Calculated properties

crystal; case; functional; remark; energy of the oxidized interface relative to the stoichiometric one (uncorrected, referenced to O2 at 0 K) [eV per O added]
short-circuited Pt(111)/wurtzite Al0.67Sc0.33N(0001)/Pt(111) capacitor; 8 cation planes thick, ordered alloy with zigzag chains of the rarer cation, fcc Pt strained to fit the film, single domain, with 1/3 O added for each outermost cation at its top interface, polarized away from the top interface; PBEsol with a finer k-mesh on r²SCAN+rVV10 geometries; "not checked against measurements; an interface reacted; includes any change in the interface's reconstruction"; -3.00
MFM capacitor at V = 0 (film: Pca21 Hf0.5Zr0.5O2 (001), both electrodes: RuO2 (100) with O termination); 8 cation planes thick, ordered alloy, rutile RuO2 strained to fit the film, abrupt single-domain model, polarization counted from cubic fluorite, with 1/2 O added for each outermost cation at its top interface, polarized away from the top interface; PBEsol on r²SCAN+rVV10 geometries; "not checked against measurements; the film became distorted at an interface; the reference film became distorted at an interface; includes any change in the interface's reconstruction"; 0.53
short-circuited Pt/o-Hf0.5Zr0.5O2/Pt heterostructure (polar Pca2_1 phase, all layers (111)-oriented); 6 cation planes thick, ordered alloy, fcc Pt strained to fit the film, abrupt single-domain model, polarization counted from cubic fluorite, with 1/2 O added for each outermost cation at its top interface, polarized away from the top interface; LDA on r²SCAN+rVV10 geometries; "not checked against measurements; an electrode reconstructed; an electrode reconstructed in the reference capacitor; includes any change in the interface's reconstruction"; -1.11